First-principles data

Task: estimate the r2SCAN result for Mo3B4 (space group #71).
Answer: heat of formation -0.4 eV per atom

Q: What does r2SCAN give for CoNb4Se8 (space group P63/mmc)?
A: The heat of formation is -1.0 eV per atom.

Task: estimate the r2SCAN result for Ca5SrO6 (space group #12).
Answer: heat of formation -3.2 eV per atom

Task: estimate the r2SCAN result for InCd2CuS4 (space group #31).
Answer: heat of formation -0.7 eV per atom